Calculated properties

DFT (r2SCAN) gives tetragonal Sc2ZrIn3 (P4/mmm, no. 123) an unscreened Drude plasma energy of 3.84 eV, a minimum unscreened ħω_p over polarizations of 2.98 eV, a ħω of the lowest plasmon of 13.55 eV, a solar absorptance α_s (opaque) of 48 %, a VLT (10 nm film) of 26 % and a spectral extent of optical hyperbolicity of 0.00 eV.
r²SCAN shifted to the HSE06 gap+SOC gives orthorhombic CsBi3S5 (Pnma, no. 62) a n_∞ of 3.21, a clamped-ion dielectric permittivity ε(∞) of 10.3, a refractive index n (λ = 589 nm) of 4.01, a long-wavelength birefringence of 0.168, a birefringence value (Δn) at λ = 589 nm of 0.415 and an E_onset (direct absorption, α = 1/μm) of 1.67 eV.